Computed values

## CoMn3O8 (R-3m)
r2SCAN+U results
m_e*: 4.00 m₀

## KSnP (R3m)
r2SCAN+rVV10 results
volume per atom: 29.1 Å^3/atom

## Ag5 Mn1 Se5 (C2/m)
DFT (r2SCAN) results
shortest Mn–Se distance: 2.53 Å
shortest Ag–Se distance: 2.56 Å

## Au2 Ba1 H6 K1 (C2/c)
DFT (r2SCAN) results
volume per atom: 15.5 Å^3/atom

## Ru6 Sc5 Zr1 (Immm)
DFT (r2SCAN) results
scandium 3d density of states at the Fermi energy per eV per scandium atom: 0.40
zirconium 4d density of states at the Fermi energy per eV per zirconium atom: 0.44
ruthenium 4d density of states at the Fermi energy per eV per ruthenium atom: 0.51

## double perovskite Sr2ScTaO6 (P21/c)
DFT (r2SCAN) results
elastic constant C46: 0.4 GPa

## Au12 Sr1 (I4/mmm)
DFT (r2SCAN) results
colour parameter L*: 82
CIE a*: 3
b* (CIELAB color): 16
CIELAB chroma: 16

## Ba1 Be2 Cd1 Cl8 (R-3)
DFT (r2SCAN) results
shortest Be–Cl distance: 2.01 Å
shortest Cd–Cl distance: 2.64 Å
shortest Ba–Cl distance: 3.41 Å

## B2 Ru5 Sc2 V1 (P4/mbm)
DFT (r2SCAN) results
V NQCC (absolute value): 2.18 MHz
highest V NQR frequency: 0.468 MHz
V_zz(B): 0.05 ×10²¹ V/m²
asymmetry parameter η of the B EFG tensor: 0.56
B NQCC (absolute value): 0.051 MHz
highest B NQR frequency: 0.027 MHz

## Ac1 Ge1 O6 Ru1 (P-31c)
hybrid DFT (HSE06) results
calculated bandgap energy: 2.54 eV

## Co1 Ir1 La6 Rh2 (R3)
DFT (r2SCAN) results
avg. Bader charge (La): 1.12 e
avg. Bader charge (Co): -1.45 e
avg. Bader charge (Rh): -1.67 e
avg. Bader charge (Ir): -1.90 e

## Co2 O10 Se1 Te3 (Pnma)
r2SCAN+U results
ΔE_f: -1.18 eV per atom

## Cr1 Fe1 Ga1 Mn1 (F-43m)
DFT (r2SCAN) results
real part of the dielectric constant at a wavelength of 633 nm: 16
ε_2 at 633 nm: 15

## ScAl2Ge (P4/mmm)
DFT (r2SCAN) results
unscreened Drude plasma frequency ħω_p: 6.44 eV
minimum unscreened plasma energy over polarizations: 6.27 eV
lowest bulk plasmon energy: 16.05 eV
plasmonic figure of merit −ε′/ε″ at 633 nm: 0.40
solar absorptance of an opaque sample: 29 %
visible light transmittance of a 10 nm film: 17 %

## Cu3 Hf5 (P4/mmm)
DFT (r2SCAN) results
net spin moment μ_S from a spin-orbit calculation: 0.29 μB per formula unit

## K6AuBr5 (C2/m)
r2SCAN+rVV10 results
m_e*: 1.50 m₀

## C1 P1 Ru2 Sm1 (Cmcm)
DFT (r2SCAN) results
V_zz(Ru): 4.92 ×10²¹ V/m²
asymmetry parameter η of the Ru EFG tensor: 0.85
Ru NQCC (absolute value): 54.7 MHz
highest Ru NQR frequency: 14.8 MHz
V_zz(C): -2.86 ×10²¹ V/m²
asymmetry parameter η of the C EFG tensor: 0.36

## Ga4 Rh1 Zr1 (Cmcm)
DFT (r2SCAN) results
unscreened Drude plasma frequency ħω_p: 4.02 eV
minimum unscreened plasma energy over polarizations: 2.81 eV
lowest bulk plasmon energy: 15.09 eV
solar absorptance of an opaque sample: 41 %
visible light transmittance of a 10 nm film: 17 %
hyperbolic bandwidth: 0.00 eV

## Mg2 Sb4 Sr3 (C2/m)
r2SCAN+rVV10 results
bandgap calculated with spin–orbit coupling (SOC): 0.00 eV

## Cu2 F8 Rb1 Sn1 (P-1)
r2SCAN+U results
electron occupation of the 5p subshell per tin atom: 0.7
DOS-weighted average of E − E_F over occupied Sn 5p states: -7.53 eV
electron occupation of the 2p subshell per fluorine atom: 5.7
DOS-weighted average of E − E_F over occupied F 2p states: -5.74 eV

## As2 Ca2 Te1 (I4/mmm)
r2SCAN+rVV10 results
reflection dip wavelength λ_dip: 410 nm
reflectivity at the dip: 20 %

## C13H7CdNO5 (P-1)
r2SCAN+rVV10 results
valence-band density-of-states effective mass: 16 m₀
300 K effective density of valence-band states N_V: 1.5e+21 per cm³
energy separation between the two highest valence bands: 0.00 eV

## Pt1 Rh2 W2 (C2/c)
DFT (r2SCAN) results
plasma frequency: 3.56 eV
r.m.s. Fermi speed: 3.29 ×10⁵ m/s
λ × ρ_0: 13.9 ×10⁻¹⁶ Ω m²
lowest free-carrier plasma energy: 3.05 eV
Drude plasma energy (maximum over directions): 4.01 eV
figure of merit ρλ along the optimal transport axis: 11.2 ×10⁻¹⁶ Ω m²

## Pt2TeS6 (P-31m)
r2SCAN+rVV10 results
avg. Bader charge (Pt): 0.52 e
avg. Bader charge (Te): 1.28 e
avg. Bader charge (S): -0.39 e